Computed values

[PBE] indium monotelluride (InTe) (R3m), free-standing 2D crystal, 1 layer (remark: doubtful: it includes the strain energy of another functional's geometry): cleavage energy Ecl = -0.04 J m⁻²
[BLYP] Ba3ZrSn2O9 (P4/mmm), N substituting for O (site 1 of 4), 1 in 18 (remark: doubtful: it includes the strain energy of another functional's geometry): substitutional energy = 4.70 eV
[PBE] yttrium tantalate (YTaO4) (C2/m): a-axis lattice constant = 13.58 angstrom, unit-cell parameter b = 3.995 angstrom, unit cell dimension c = 7.171 angstrom, lattice angle β of the conventional cell = 106.6 degrees
[PBEsol] ZrNbN2 (P-6m2), (11-20) surface, 6.1 Å film: specific surface energy = 2.65 J m⁻²
[PBE] Cs2BiSbO4 (C2), N substitutional on O (next to 1 Sb), 25% N: a-axis lattice constant = 8.530 angstrom, unit-cell parameter b = 9.893 angstrom, unit cell dimension c = 6.031 angstrom, ⟨dNN⟩ at the dopant site = 2.022 angstrom, change in average atomic volume = 3.497 %
[HSE06] Ga4AlP2As3 (R3m): calculated Eg^dir = 1.830 eV
[PBEsol] zirconia (ZrO2) (P42/nmc), (100) surface plane, 5.4 Å film: calculated band gap Eg = 2.71 eV [observed: bulk ZrO2 (tetragonal, P42/nmc): band gap = 5.8 eV]
[PBEsol] VCoNiSi3 (R3m): E_form = -0.49 eV/atom